- ordered InP0.6As0.2Sb0.2 (Cm), (001) in-plane biaxial strain of +1.5%: r²SCAN first-shell In bond distance (max.) 2.821 angstrom, perpendicular strain ε⊥ along the (001) normal -1.337 %